Crystal	System	Theory	Remark	Result
SiCl3N(CH3)2(ads) → SiCl2N(CH3)2(ads) + Cl(ads) on Si-terminated NbSi2(10-12)	-	harmonic transition-state theory on RPBE//rev-vdW-DF2	the reactant is unbound in this method, so this means little	log10 of the forward rate constant in s⁻¹ (200 °C) 1.9; log10 of the forward rate constant in s⁻¹ (300 °C) 3.6; log10 of the forward rate constant in s⁻¹ (400 °C) 4.8
Hf-substituted Ruddlesden-Popper Sr3Ti2O7 (1 Hf on Ti sites per 2 f.u.)	stress-free, space group C2, the ideal Ruddlesden-Popper cell's axes a ≤ b	r²SCAN+rVV10	not checked against measurements; includes local shifts around the defects	mean polar displacement of Ti along a 0.000 Å; mean polar displacement of Ti along b 0.000 Å; mean polar displacement of Ti along c 0.008 Å